Computed values

According to r²SCAN-D4//ωB97X-D3(BJ), gaseous ScH(tBu)2 (name: bis(tert-butyl)hydridoscandium) (remark: not checked against measurements) has a vertical ionization energy of 6.94 eV, an adiabatic ionization energy of 6.45 eV, an adiabatic electron affinity (the anion is rearranged) of 0.56 eV and an anion vertical detachment energy (the anion is rearranged) of 0.93 eV.
At the CCSD(T)//ωB97X-D3(BJ) level, gaseous LaCl2(NEtMe) (name: dichloro(ethylmethylamido)lanthanum) (remark: not checked against measurements) shows a vertical ionization energy of 8.42 eV, an adiabatic ionization energy of 7.64 eV, a vertical electron affinity of 0.91 eV, an adiabatic electron affinity of 1.00 eV and an anion vertical detachment energy of 1.13 eV.
At the ωB97M-V//ωB97X-D3(BJ) level, gaseous NbCl5(thf) (name: pentachloro(tetrahydrofuran)niobium) (remark: not checked against measurements) shows a vertical ionization energy of 10.44 eV, an adiabatic ionization energy of 9.40 eV, a vertical electron affinity of 2.67 eV, an adiabatic electron affinity of 3.08 eV and an anion vertical detachment energy of 3.30 eV.
At the ωB97M-V//ωB97X-D3(BJ) level, gaseous Sc(NMe2)2(OH) (name: bis(dimethylamido)(hydroxo)scandium) (remark: not checked against measurements) shows a vertical ionization energy of 7.73 eV, an adiabatic ionization energy of 7.15 eV, an adiabatic electron affinity of 0.13 eV and an anion vertical detachment energy of 0.42 eV.
According to CCSD(T)//ωB97X-D3(BJ), gaseous SiCl3(OtBu) (name: (tert-butoxy)trichlorosilane) (remark: not checked against measurements) has a vertical ionization energy of 10.94 eV and an adiabatic ionization energy of 10.05 eV.
According to B2GP-PLYP-D3(BJ)//ωB97X-D3(BJ), gaseous CuCl(C2H4) (name: chloro(ethylene)copper) (remark: not checked against measurements; this method's vertical and adiabatic electronic energies are in an impossible order, so at least one is poor) has a vertical ionization energy of 9.53 eV.
At the PBE0-D3(BJ)//ωB97X-D3(BJ) level, gaseous SeCl(OtBu) (name: (tert-butoxo)chloroselenium) (remark: not checked against measurements) shows a vertical ionization energy of 8.53 eV, an adiabatic electron affinity of 1.69 eV and an anion vertical detachment energy of 3.28 eV.
According to CCSD(T)//ωB97X-D3(BJ), gaseous SnF4(AsH3) (name: (arsine)tetrafluorotin) (remark: not checked against measurements) has a vertical ionization energy of 11.84 eV, an adiabatic ionization energy (the cation is in loosely held pieces) of 9.70 eV, a vertical electron affinity of 0.77 eV, an adiabatic electron affinity (the anion is in loosely held pieces) of 2.12 eV and an anion vertical detachment energy (the anion is in loosely held pieces) of 4.10 eV.
According to B2GP-PLYP-D3(BJ)//ωB97X-D3(BJ), gaseous Ni(allyl)(hfac) (name: (allyl)(hexafluoroacetylacetonato)nickel) (remark: not checked against measurements; the double hybrid and the other functionals disagree; spin-contaminated) has a vertical ionization energy of 8.91 eV.
According to B2GP-PLYP-D3(BJ)//ωB97X-D3(BJ), gaseous CoCp(vtms) (name: (cyclopentadienyl)(vinyltrimethylsilane)cobalt) (remark: not checked against measurements; spin-contaminated) has a vertical ionization energy of 7.07 eV, a vertical electron affinity of 0.79 eV, an adiabatic electron affinity of 1.36 eV and an anion vertical detachment energy of 1.46 eV.
According to CCSD(T)//ωB97X-D3(BJ), gaseous GaH(NMe2)2 (name: bis(dimethylamido)hydridogallium) has a vertical ionization energy of 7.73 eV.
According to CCSD(T)//ωB97X-D3(BJ), gaseous Ni(MeCp)(OH) (name: hydroxo(methylcyclopentadienyl)nickel) (remark: not checked against measurements) has a vertical ionization energy of 8.08 eV, an adiabatic ionization energy of 7.75 eV, a vertical electron affinity of 0.79 eV, an adiabatic electron affinity of 1.05 eV and an anion vertical detachment energy of 1.81 eV.